ordered Cd0.5Zn0.5Se0.5Te0.5 in Ima2
functional: SevenNet-0 (machine-learned potential)
formation energy: -0.56 eV/atom

PtAgCu2 intermetallic in R-3m
functional: rSCAN
remark: doubtful: it includes the strain energy of another functional's geometry
formation energy: -0.02 eV/atom

Ge4Sn in I-4m2
functional: PBEsol+SOC
remark: doubtful: it includes the strain energy of another functional's geometry
formation energy: 0.03 eV/atom

PdSeS in P2_1/c
functional: DFT (r2SCAN)
remark: doubtful: it includes the strain energy of another functional's geometry
formation energy: -0.31 eV/atom

gold bismuth tin oxide AuBiSn2O6 in Pmm2
functional: DFT (PBE)
formation energy: -1.03 eV/atom

ordered NaIn0.5Al0.5Cl3 in P4/mmm
functional: PET-MAD-S 1.6 (machine-learned potential)
formation energy: -1.42 eV/atom

ordered Ga0.5Al0.5BN2 in P1, ordering with P1 symmetry, 58% of pairs unlike
functional: MS2
remark: doubtful: it includes the strain energy of another functional's geometry
formation energy: -0.81 eV/atom

BaNiTl4 intermetallic in Pmma
functional: DFT (PBE)
formation energy: -0.12 eV/atom

ordered Zr0.5Ti0.5N in P-6m2
functional: DFT (PBE)
remark: doubtful: it includes the strain energy of another functional's geometry
formation energy: -1.62 eV/atom

SrC2N2Te2 in C2/c
functional: PBEsol+D3(BJ)
remark: doubtful: it includes the strain energy of another functional's geometry
formation energy: -0.08 eV/atom

BaCr2O4 in Pmn21
functional: PBE+U
formation energy: -2.63 eV/atom

CoCu2Al intermetallic in Cmmm
functional: SevenNet-l3i5 (machine-learned potential)
formation energy: -0.09 eV/atom

Sn2CGe in P-4m2
functional: LAK
formation energy: 0.62 eV/atom

ordered Al0.5Ga0.5As in Cm, ordering with Cm symmetry, 50% of pairs unlike
functional: PET-OMat-S (machine-learned potential)
formation energy: -0.40 eV/atom

RuMoCN in P6_3mc
functional: DFT (PBEsol)
formation energy: 0.11 eV/atom

BiVO2Se2 in Cmmm
functional: optB88-vdW
remark: doubtful: it includes the strain energy of another functional's geometry
formation energy: -1.09 eV/atom